Crystal  Space group  Case  Functional  Result
CuAgCl₂  #156  (0001)-plane biaxial strain: -1.2%  GFN1-xTB (tight binding)  cell volume per atom 23.4 Å3/atom
Nb₂ZrHfO₈  #12  -  PBE  density 6.464 g/cm³; mean nearest-neighbour (NN) spacing 2.065 Å; lattice parameter a 9.775 Å; b 6.273 Å; c-axis lattice parameter 4.891 Å; angle β between the conventional lattice vectors a and c 91.06 °